At the DFT-PBE level, trigonal kalsilite (KAlSiO4) shows a magnetic moment of 0.00 μ_B/atom.
At the DFT (r2SCAN) level, Ce2AlGe2 [P4/mbm] shows a V/N of 23.3 Å^3/atom.
According to DFT (r2SCAN), Ag2VO4 [Cmcm] has a mass density of 5.76 g cm⁻³, an energy relative to the most stable decomposition products of 43 meV atom⁻¹, an E_coh per atom of 4.45 eV per atom and a density of states at the Fermi level of 0.26 per eV per atom.
According to r2SCAN+U, CoO [C2221] has a μ_0M_s of 0.00 T and an energy of the lowest non-ferromagnetic order relative to the ferromagnetic state of -56 meV per magnetic atom.
According to DFT (r2SCAN), SrCaMgIrO6 [P1] has a formation energy from the elements of -2.30 eV per atom.
According to DFT-PBE, Ta3Nb2VSi2 [C2] has a V/N of 16.6 Å^3/atom.
At the r2SCAN+D4 level, LiH2PO4·H2O [P21] shows a formation energy from the elements of -1.71 eV per atom.
According to DFT (r2SCAN), ScCoH6 [R-3m] has a V/N of 6.7 Å^3/atom.
At the DFT-PBE level, Sc3Co [Cmcm] shows a mass density of 3.96 g cm⁻³, an energy relative to the most stable decomposition products of 19 meV atom⁻¹, an E_coh per atom of 4.56 eV per atom and a density of states at the Fermi level of 1.36 per eV per atom.
At the r2SCAN+U level, Ni3O3(OH) [C2/m] shows a calculated smallest direct gap of 1.10 eV.
At the hybrid DFT (HSE06) level, CoTiAs2O6 [I-42d] shows a formation energy from the elements of -1.86 eV per atom.
According to r2SCAN+U, Y2Mo2O7 [I41/a] has a mass density of 5.86 g cm⁻³ and an energy relative to the most stable decomposition products of -27 meV atom⁻¹.